{"compound": "InGaZnO₄ (amorphous, low density, 4.75 g/cm³)", "system": "O atom (bonded to 2 In and 1 Ga; 2.50 Å from the defect) at interstitial H (charge -1; as H on metal; nearest metals Ga at 1.7 Å, In at 2.0 Å, In at 2.4 Å, In at 3.2 Å and Ga at 3.4 Å)", "method": "LAK on r²SCAN geometries", "remark": "such values missed their lab check; a learned potential made the glass; usually not the lowest form at this charge", "electric quadrupole coupling constant C_Q of the O-17 nucleus [MHz]": -3.77}